Q: What does r2SCAN+rVV10 give for telluronevskite (Bi₃TeSe₂)?
A: The E_form of the lowest-energy stoichiometric antisite pair is 1.43 eV.

Q: What does r2SCAN give for PdGe (P4/nmm)?
A: The E_form of the lowest-energy stoichiometric antisite pair is 1.60 eV.

Task: estimate the r2SCAN+rVV10 result for KCaAs (P4/nmm) (elements: metals).
Answer: E_form of the lowest-energy stoichiometric antisite pair 1.64 eV

Task: estimate the r2SCAN result for RbAgHfTe3 (P21/m) (remark: another defect is cheaper).
Answer: E_form of the lowest-energy stoichiometric antisite pair 1.50 eV

Task: estimate the r2SCAN result for Mn2Si (I4/mmm).
Answer: E_form of the lowest-energy stoichiometric antisite pair 0.55 eV

Task: estimate the r2SCAN result for A15 Mo3Sn (Pm-3n).
Answer: E_form of the lowest-energy stoichiometric antisite pair 2.58 eV

Q: What does r2SCAN+rVV10 give for AgTa₂Te₄ (Pm)?
A: The E_form of the lowest-energy stoichiometric antisite pair is 2.37 eV.

Task: estimate the r2SCAN result for LaIr2Ge2 (P4/nmm).
Answer: E_form of the lowest-energy stoichiometric antisite pair 1.75 eV